First-principles data

[DFT (r2SCAN)] Ga2Y (space group No. 191), biaxially strained by -2.25% in the (11-20) plane: mean Fermi velocity ⟨v_F⟩ = 6.720 10⁵ m/s, Drude plasma energy ħω_p averaged over directions = 5.031 eV, (ρλ)_avg over directions = 14.38 10⁻¹⁶ Ω m²
[SevenNet-0 (machine-learned potential)] rutile-type ruthenium dioxide, uniaxial ε_[110] = +2.25%, ε_⊥ = 0: strain-induced change in total energy = 5.894 meV atom⁻¹, σ (uniaxial, tension positive) = 7.747 GPa